{"formula": "N₂ + H⁺ dissociation channel of isolated N₂H⁺", "case": "parent molecule: diazenyl radical", "xc": "ωB97M-V//ωB97X-D3(BJ)", "remark": "not checked against measurements", "ΔE_diss(0 K) [eV]": 4.89}
{"formula": "amorphous gallium zinc oxide with an atomic Ga:Zn ratio of 1:2", "case": "O atom (bonded to 1 Ga and 2 Zn at 1.82 to 1.94 Å), defect-free quenched configuration #1", "xc": "r2SCAN", "remark": "such values missed their lab check; a learned potential made the glass; the sign means little, as η is near 1", "¹⁷O quadrupolar coupling constant C_Q [MHz]": -4.92, "electric field gradient asymmetry parameter": 0.91}
{"formula": "a-InGaZnO₄", "case": "O atom (neighbours Ga at 1.87 Å (which has 4 O), Zn at 1.93 Å (4 O), In at 2.08 Å (5 O); 2.76 Å from the defect) at an O vacancy (charge +2; the missing O was bonded to 2 In and 1 Zn; nearest metals Zn at 2.0 Å, In at 2.1 Å, In at 2.3 Å, Zn at 2.7 Å and Zn at 3.1 Å)", "xc": "LAK on r²SCAN geometries", "remark": "such values missed their lab check; a learned potential made the glass", "¹⁷O quadrupolar coupling constant C_Q [MHz]": 6.06, "electric field gradient asymmetry parameter": 0.54}
{"formula": "COOH* decomposition to CO₂* + H* over Mo/N-terminated β-Mo₂N(001)", "xc": "harmonic transition-state theory on rev-vdW-DF2", "remark": "this method missed its lab check on barriers", "log10 of the forward rate coefficient in s⁻¹ at 200 °C": 5.0, "log10 of the forward rate coefficient in s⁻¹ at 300 °C": 6.3, "log10 of the forward rate coefficient in s⁻¹ at 400 °C": 7.3, "base-10 logarithm of the per-site reverse rate constant in s⁻¹ at 300 °C and unit coverages": -1.9}
{"formula": "reaction MoH2Cp2* → MoH2(Cp)* + (Cp)* on Mo(110) precovered with 6.8 O per nm²", "case": "surface cell area 1.75 nm²", "xc": "rev-vdW-DF2", "remark": "this method missed its lab check on clean surfaces' barriers; the clean surface was searched harder than the layer; the clean surface's value is doubtful", "TS energy shift, covered minus clean surface, gas-referenced [eV]": 1.32}
{"formula": "ferroelectric orthorhombic ZrO₂", "case": "In_Zr defect", "xc": "HSE06", "d_min(In–O), q = +1 [Å]": 2.03, "Δr(In) from the lattice site, q = +1 [Å]": 0.29, "d_min(In–O), q = -1 [Å]": 2.10, "Δr(In) from the lattice site, q = -1 [Å]": 0.05}
{"formula": "N dangling bond (backed by two Si) with added H near the interface of SiO2 on Si3N4", "case": "distance from interface 2 into the amorphous Si₃N₄: 6.0 Å", "xc": "HSE06", "remark": "one site in one model; shallow levels aren't counted; a lower structure may be missing", "equilibrium charge state over the entire bandgap of amorphous Si₃N₄ [e]": 0.00}
{"formula": "a single Pt adatom on one layer of pseudomorphic Pt on Ru(0001)", "xc": "PBEsol", "remark": "the same calculation in r2SCAN+rVV10 missed its lab check on metal adatoms; the added element's arrangement is assumed", "adsorption energy relative to the free atom (negative = bound) [eV]": -4.435}